Simulation summary

formula & symmetry & case & theory & remark & result \\
\hline
beta-hafnium molybdate & C2/c & substitutional fluorine on the oxygen site, 8f site at (0.09, 0.11, 0.58) & r²SCAN with HSE06 band edges & further charges may be stable & unpaired electrons (charge +1) 0.00; unpaired electrons (charge 0) 1 \\
MgZnSe2 (magnesium zinc selenide) & P-4m2 & magnesium vacancy & r²SCAN+rVV10 with HSE06 band edges & further charges may be stable & emission width at 300 K (electron capture at charge -1) 0.38 eV \\
AgCuIn2S4 & I-42m & - & r²SCAN with HSE06 band edges & only lower bounds & p type limit above valence band 0.01 eV; n type limit below conduction band -0.21 eV \\
intermetallic Hf2TiIr2In3 & Amm2 & (011)-oriented surface, outermost layer HfIn, subsurface In and, on the other side, outermost layer In, subsurface Ir and Hf & r²SCAN & - & mean surface energy 1.66 J/m²; mean tensile surface stress averaged over directions 1.7 N/m \\
Sm(SeO3)Cl & Pnma & (001)-oriented surface, outermost layer OCl, subsurface Se, from the bulk band edges & r²SCAN & 4f levels left out & ionization potential 7.7 eV \\
c-boron nitride & - & vacancy–vacancy complex (V_{N}–V_{B}) & HSE & - & net spin moment (charge +2) 2 μB; net spin moment (charge +1) 1 μB; net spin moment (charge 0) 0 μB; net spin moment (charge -1) 1 μB; net spin moment (charge -2) 0 μB \\
intermetallic ScZn2 & P6_3/mmc & (0001)-oriented surface, outermost layer half a layer of Sc, subsurface Zn and, on the other side, outermost layer half a layer of Sc, subsurface 3 Zn & r²SCAN & - & mean surface energy 1.53 J/m²; mean tensile surface stress averaged over directions 1.7 N/m \\
Al(OH)3 & P21/c & - & r²SCAN+rVV10 & - & exfoliation energy 47.7 meV/Å²; exfoliation energy 74 meV/atom; layer ionisation energy 6.38 eV; layer electron affinity 1.07 eV; layer thickness between outermost nuclei 3.61 Å \\
ZnRh2O4 & Fd-3m & Cl on O's site & HSE & - & transition level above valence band (+1/0) 2.27 eV; transition level below conduction band (+1/0) 0.63 eV; transition level above valence band (0/-1) 2.90 eV; transition level below conduction band (0/-1) 0.00 eV \\
monoclinic HfO2 & P21/c & F on O's site next to Nb on Hf's site & HSE & shallow levels aren't counted & highest stable charge 2 e \\
Cs5BiMo4O16 (cesium bismuth molybdenum oxide) & C2/c & oxygen vacancy, 8f site at (0.0, 0.08, 0.58) & DD-RSH-CAM & further charges may be stable & transition level above valence band (+2/+1) 3.86 eV; transition level below conduction band (+2/+1) 2.77 eV; transition level above valence band (+1/0) 5.10 eV; transition level below conduction band (+1/0) 1.54 eV \\
HgIn4P4S & R3m & Mg on In's site, site 3a at 0 0 0.6, in the growth that favours it most & r²SCAN+rVV10 with HSE06 band edges & - & formation energy with Fermi level at valence band top (charge +1) 2.61 eV; formation energy with Fermi level at valence band top (charge 0) 2.15 eV; formation energy with Fermi level at valence band top (charge -1) 2.19 eV \\
beta-dimagnesium silicate & - & substitutional lithium on the magnesium site, Wyck. 4a, frac. coords. 0 0 0 & DD-RSH-CAM & further charges may be stable & transition level above valence band (+1/0) 1.60 eV; transition level below conduction band (+1/0) 7.24 eV; transition level above valence band (0/-1) 2.08 eV; transition level below conduction band (0/-1) 6.76 eV \\
shandite-type Pd3Tl2S2 & - & (01-12)-oriented surface, outermost layer S, subsurface 2 Pd & r²SCAN & - & work function 5.6 eV \\
Eu2PdH4 & Pnma & (100) surface, ending in half a plane of Eu2H2 over Eu, 3 H, Pd, Pd, 3 H, Eu and Eu2H2, from the bulk band edges & r²SCAN & The ionisation energy lies outside the usual range, so it may be wrong & electron affinity 1.3 eV \\
CaNi2As2 (calcium nickel arsenide) & I4/mmm & (103)-oriented surface, outermost layer Ni, subsurface As & r²SCAN & - & work function 4.0 eV \\